Computed values

substitutional W at the Ni site of the Σ5 (210)[001] symmetric tilt grain boundary in CsCl-type NiAl, substituted for the most compressed Ni atom, one solute atom per 0.73 nm² of grain boundary / r²SCAN (remark: not checked against measurements) / energy change on moving the solute from a substitutional site in bulk NiAl to the segregation site -0.36 eV